First-principles data

| formula | case | theory | remark | result |
|---|---|---|---|---|
| La-doped polar orthorhombic ZrO<sub>2</sub> (Pca2₁) with La on 6.25% of cation sites and charge-compensating vacancies on 1.56% of O sites | clamped to the polar phase's (001) plane at +1% biaxial strain, in its own lowest orientation, one quasi-random Zr30La2O63 cell | HSE06 on r²SCAN+rVV10 geometries | not checked against measurements | theoretical energy gap (counting any defect levels) 4.9 eV |
| layered hexagonal (held flat) ZnO with Li on 25% of the cation sites and In on 25% of the cation sites | stress-free, one quasi-random Zn24Li12In12O48 cell | DFT (LDA) | the same calculation in HSE06 missed its lab check | theoretical energy gap (counting any defect levels) 0.3 eV |
| (Ba,W)-codoped Hf<sub>0.5</sub>Zr<sub>0.5</sub>O<sub>2</sub> in the non-polar Pbcn phase, with Ba on 6.25% and W on 6.25% of cation sites | stress-free, one quasi-random Hf14Zr14Ba2W2O64 cell | r²SCAN+rVV10 | not checked against measurements | theoretical energy gap (counting any defect levels) 3.2 eV |
| GaN, layered hexagonal, buckling suppressed by constraint, Cr dopant on 8.33% of cation sites | stress-free, one quasi-random Ga44Cr4N48 cell | DFT-r2SCAN | the same calculation in HSE06 missed its lab check | theoretical energy gap (counting any defect levels) 1.0 eV |
| rocksalt-structured MgO/ZnO superlattice with (110) interfaces | 1 and 1 cation planes in turn, stress-free, space group P4/mmm | DD-PBE0 on r²SCAN+rVV10 geometries | not checked against measurements | theoretical energy gap 4.1 eV |
| perovskite (BaTiO<sub>3</sub>)_8 containing 6 Ba-site Ca and 6 Ti-site Zr | one quasi-random cell, stress-free, space group Cc | DD-PBE0 on r²SCAN+rVV10 geometries | not checked against measurements | theoretical energy gap 5.1 eV |
| rutile TiO<sub>2</sub> with 1 Dy_Ti and 1 H_i per 16-f.u. cell | lowest arrangement found, stress-free, space group P1 | HSE06 on r²SCAN+rVV10 geometries | not checked against measurements; the rutile cell can't hold a distortion that may lower it; 4f levels left out | theoretical energy gap 3.5 eV |
| Be+Zr co-substituted AlN in the zinc blende structure (cation site fractions: Be 8.33%, Zr 8.33%) | stress-free, one quasi-random Al40Be4Zr4N48 cell | HSE06 on r²SCAN+rVV10 geometries | this method missed its lab check | theoretical energy gap (counting any defect levels) 3.6 eV |
| Zn+W co-substituted GaN in the zinc blende structure (cation site fractions: Zn 12.5%, W 4.17%) | stress-free, one quasi-random Ga40Zn6W2N48 cell | DFT (LDA) | the same calculation in HSE06 missed its lab check | theoretical energy gap (counting any defect levels) 0.7 eV |
| Mg+Hf co-substituted Al<sub>0.75</sub>Sc<sub>0.25</sub>N in the zinc blende structure (cation site fractions: Mg 4.17%, Hf 4.17%) | stress-free, one quasi-random Al32Sc12Hf2Mg2N48 cell | HSE06 on r²SCAN+rVV10 geometries | this method missed its lab check | theoretical energy gap (counting any defect levels) 3.7 eV |
| Gd-doped polar orthorhombic Hf<sub>0.25</sub>Zr<sub>0.75</sub>O<sub>2</sub> (Pca2₁) with Gd on 6.25% of cation sites and charge-compensating vacancies on 1.56% of O sites | stress-free, one quasi-random Zr23Hf7Gd2O63 cell, uniform polarization reversal with the polar and spacer layers swapping roles | HSE06 on r²SCAN+rVV10 geometries | 4f levels left out | theoretical energy gap (at the transition state) 5.2 eV |
| rutile TiO<sub>2</sub> with 1 La_Ti and 1 Li_i per 16-f.u. cell | lowest arrangement found, stress-free, space group P1 | HSE06 on r²SCAN+rVV10 geometries | not checked against measurements; the rutile cell is partly reconstructed; the rutile cell can't hold a distortion that may lower it | theoretical energy gap 3.6 eV |
| Ho-doped polar orthorhombic HfO<sub>2</sub> (Pca2₁) with Ho on 12.5% of cation sites and charge-compensating vacancies on 3.12% of O sites | stress-free, one quasi-random Hf28Ho4O62 cell, uniform polarization reversal with oxygen crossing the cation planes, through Pbcm | HSE06 on r²SCAN+rVV10 geometries | 4f levels left out | theoretical energy gap (at the transition state) 4.9 eV |
| Sr+Ge co-substituted AlN in the zinc blende structure (cation site fractions: Sr 25%, Ge 25%) | stress-free, one quasi-random Al24Sr12Ge12N48 cell | HSE06 on r²SCAN+rVV10 geometries | this method missed its lab check | theoretical energy gap (counting any defect levels) 1.7 eV |
| polar orthorhombic (Pca21) Hf<sub>0.5</sub>Zr<sub>0.5</sub>O<sub>2</sub> with La on 12.5% of the cation sites and Mo on 6.25% of the cation sites | stress-free, one quasi-random Hf13Zr13La4Mo2O64 cell, uniform polarization reversal with oxygen crossing the cation planes, through Pbcm | HSE06 on r²SCAN+rVV10 geometries | - | theoretical energy gap (at the transition state) 2.7 eV |
| Ba-doped polar orthorhombic ZrO<sub>2</sub> (Pca2₁) with Ba on 6.25% of cation sites and charge-compensating vacancies on 3.12% of O sites | (001) film at 0% biaxial strain, one quasi-random Zr30Ba2O62 cell, uniform polarization reversal with oxygen crossing the cation planes, through Pbcm | HSE06 on r²SCAN+rVV10 geometries | - | theoretical energy gap (at the transition state) 4.9 eV |
| polar orthorhombic (Pca21) ZrO2 with N on 3.12% of the anion sites and compensating vacancies on 1.56% of the O sites | (001) film at -2% biaxial strain, Zr32O61N2 cell, uniform polarization reversal through the tetragonal structure | HSE06 on r²SCAN+rVV10 geometries | - | theoretical energy gap (at the transition state) 4.8 eV |
| antiparallel bilayer of CdI<sub>2</sub>-type ZnCl<sub>2</sub> on PtS<sub>2</sub> with AbC AcB stacking | sites lettered from the bottom, anions in capitals, strained to a common lattice | rev-vdW-DF2 with spin-orbit coupling | not checked against measurements | theoretical energy gap 1.7 eV |
| Mg/Ta co-doped tetragonal HfO<sub>2</sub> (P42/nmc) with 6.25% Mg and 12.5% Ta on the cation sites | stress-free, one quasi-random Hf26Ta4Mg2O64 cell | HSE06 on r²SCAN+rVV10 geometries | not checked against measurements; the tetragonal cell is distorted, and is tetragonal only on average | theoretical energy gap (counting any defect levels) 5.1 eV |
| SnS-type monolayer Ge<sub>2</sub>SSe with Ge and S in the upper half and Ge and Se in the lower half | relaxed from a polar start | r²SCAN+rVV10 | not checked against measurements; another form is lower than the polar one | theoretical energy gap 1.8 eV |
| layered hexagonal AlN alloyed with B and Gd (12.5% and 12.5% of the cation sublattice, respectively), flat layers imposed | stress-free, one quasi-random Al36B6Gd6N48 cell | HSE06 on r²SCAN+rVV10 geometries | this method missed its lab check; 4f levels left out | theoretical energy gap (counting any defect levels) 3.2 eV |
| polar orthorhombic (Pca21) HfO2 with Ca on 6.25% of the cation sites and compensating vacancies on 3.12% of the O sites | (001) film at +2% biaxial strain, one quasi-random Hf30Ca2O62 cell, uniform polarization reversal with the polar and spacer layers swapping roles | HSE06 on r²SCAN+rVV10 geometries | - | theoretical energy gap (at the transition state) 5.1 eV |
| polar orthorhombic (Pca21) Hf0.5Zr0.5O2 with Sc on 6.25% of the cation sites and P on 6.25% of the cation sites | stress-free, one quasi-random Hf14Zr14Sc2P2O64 cell | HSE06 on r²SCAN+rVV10 geometries | not checked against measurements | theoretical energy gap (counting any defect levels) 5.4 eV |
| monoclinic (P21/c) Hf0.25Zr0.75O2 with Si on 3.12% of the cation sites | stress-free, one quasi-random Zr24Hf7SiO64 cell | DFT-HSE06 | not checked against measurements | theoretical energy gap (counting any defect levels) 5.4 eV |